Simulation summary

## NaH2PO3Te [Cm]
PBE0@PBE results
theoretical bandgap energy: 4.70 eV